Simulation summary

r2SCAN on r2SCAN+rVV10 geometries run on 4H-SiC(000-1) slab with one H atom bonded to each top-layer C atom, O atom (in HO2; bonded to O, and to C of the surface) of reacted O2 (turned into HO2 (with H from the slab, on C)), θ = 1.02 nm⁻² (remark: other products may be lower) finished: ground-state QTAIM charge of O = -0.60 e
r2SCAN+rVV10 run on potassium-substituted perovskite SrZrO3 with 1 O vacancy, 2 K for Sr per 8 formula units, most stable configuration found, stress-free, Pm symmetry, pseudocubic setting (a ≤ b ≤ c) (remark: not checked against measurements; includes local shifts around the defects) finished: average a-axis polar displacement of zirconium atoms = 0.013 Å, polar displacement parallel to b averaged over zirconium sites = 0.008 Å, mean polar displacement Δ_Zr along c = 0.000 Å